Within DFT-PBEsol, CdHgSSe (space group R3m) is found to have an a-axis lattice constant of 4.234 angstrom, a lattice constant c of 20.75 angstrom, a ρ_calc of 6.554 g/cm³, a nearest-neighbor distance averaged over all atoms of 2.570 angstrom, a shortest bond length from Hg to its first coordination sphere of 2.544 angstrom and a distance from Hg to its farthest first-shell neighbor of 2.635 angstrom.
Ag2CdGeSe4 (space group I-42m) was studied in DFT-r2SCAN, where its lowest optical-branch frequency at the BZ center (negative for an imaginary mode) equals 26.07 cm-1.
fcc tin was studied in DFT-PBE, where its electronic density of states near the Fermi level (within about 0.2 eV) equals 0.542 states/eV per atom and its average vF equals 14.62 10⁵ m/s.
Sc2InAlN4 (space group P2/m) was studied in MACE-MPA-0 (machine-learned potential), where its E_f equals -1.14 eV/atom.
Within DFT-PBE, 3C-SiC (space group F-43m) is found to have an energy relative to the Cm phase of -724.0 meV/atom.
tetragonal lutetium niobate (space group P4̄m2) (P = 8 GPa) was studied in DFT-r2SCAN, where its volume change equals -3.841 %.
Within PBE+D3(BJ), monoclinic Zn₅S₃Te₂ (space group C2) is found to have a calculated direct gap Eg,dir of 1.546 eV.
Within HSEsol, cubic cesium hexachloropalladate(IV) (space group Fm3̄m) is found to have a calculated band-gap energy of 2.58 eV.
trigonal BaSrCd₄As₄ (space group P3̄m1) was studied in PET-OMat-S+D3(BJ) (machine-learned potential), where its V/N equals 26.2 Å³ per atom.
BrF3 (space group Cmc21) (+3% uniaxial strain along [001]) was studied in HSE06@PBE, where its calculated band-gap energy equals 3.97 eV.
When BAsO4 (I-4) is measured, the density is 3.64 g/cm³ (tetragonal, 298 K) and a = 4.467, c = 6.79 Å (tetragonal). cristobalite-type boron arsenate (space group I4̄) was studied in DFT-PBE, where its ρ_calc equals 3.438 g/cm³, its nearest-neighbor distance averaged over all atoms equals 1.521 angstrom, its a-axis lattice constant equals 4.588 angstrom, its lattice constant c equals 6.873 angstrom and its mean distance between the boron site and the 4 closest atoms equals 1.481 angstrom.
Within vdW-DF-cx, monoclinic ReMo₃S₄Se₄ (space group Pm) (remark: doubtful: it includes the strain energy of another functional's geometry) is found to have an E_f of -0.76 eV/atom.